Calculated properties

Iron at the copper position in RaCuB2O5 [C2] (1 of 6 replaced) was studied in PBE0 (remark: doubtful), where its calculated widest DOS gap near the Fermi level EF equals 2.719 eV.